Simulation summary

Crystal	Symmetry	Functional	Formation energy [eV atom⁻¹]
Ti3Cu4In2	P-3m1	DFT-r2SCAN	-0.2
Hf₂Ni₂Sb	P4/mbm, #127	DFT-r2SCAN	-0.6